| Compound | Symmetry | Case | Theory | Remark | Reduction of the lattice thermal conductivity at 300 K [%] | Added thermal resistivity at 300 K [m K/kW] |
|---|---|---|---|---|---|---|
| alpha-Al₂O₃ | - | Ni_{Al}, q = -1, S = 2/2, n_def = 1×10²⁰ cm⁻³, without phonon–carrier scattering, orientational average | r2SCAN + T-matrix and Boltzmann transport | this method missed its lab check on dopants that give free carriers; the defect's scattering is probably a little low; leaves out scattering by the defect's spin or reorientation | 15 | 4.3 |
| 4H-SiC | P63mc | Fe on C's site, 4H polytype, quasi-cubic (k) C site, neutral, Fe relaxed off the site, like an interstitial beside a vacancy, 1e20 defects/cm³, averaged over directions | HSE06 (partly with r2SCAN force constants) + T-matrix and Boltzmann transport | the same calculation in r2SCAN missed its lab check; from a small supercell, whose images affect the defect strongly | 65 | 4.0 |